Simulation summary

- CaBr2 (space group Pmmn), non-spin-polarized: r2SCAN+rVV10 formation energy from the elements -2.24 eV per atom [measured: CaBr2 (Pnnm): formation enthalpy -682.8 kJ/mol]
- Mg3Ru2Ge (space group Fd-3m): r2SCAN meta-GGA formation energy from the elements -0.18 eV per atom
- LiMgCdIn (space group I4/mmm): r2SCAN meta-GGA formation energy from the elements -0.20 eV per atom
- PbGaO(BO3) (space group Pnma): r2SCAN+rVV10 formation energy from the elements -2.14 eV per atom
- LiZrCu2 (space group Fm-3m): r2SCAN meta-GGA formation energy from the elements -0.02 eV per atom
- YRuSn2 (space group Cmcm): GGA-PBEsol formation energy from the elements -0.56 eV per atom
- BaCdTe2 (space group Pnma): r2SCAN+rVV10 formation energy from the elements -1.28 eV per atom
- BaSrPt2C6 (space group P6mm): r2SCAN meta-GGA formation energy from the elements -0.38 eV per atom
- BaTlH3 (space group Pm-3m): r2SCAN+rVV10 formation energy from the elements -0.03 eV per atom
- BaHoFe2O5 (space group P4/mmm): r2SCAN meta-GGA formation energy from the elements -2.57 eV per atom
- Th2PoO6 (space group Imm2): r2SCAN meta-GGA formation energy from the elements -3.12 eV per atom
- Ca2BeSi3N6 (space group P1): GGA-PBE formation energy from the elements -1.20 eV per atom
- BaCaNb4O8 (space group P-1): r2SCAN meta-GGA formation energy from the elements -2.88 eV per atom
- SrBi6Te (space group P4/mmm): r2SCAN meta-GGA formation energy from the elements -0.24 eV per atom
- Bi4S3Br6 (space group P31m): r2SCAN+D4 formation energy from the elements -0.62 eV per atom
- Zr3Si2 (space group P4/mbm): GGA-PBEsol formation energy from the elements -0.96 eV per atom [measured: formation enthalpy -385 kJ/mol (298 K)]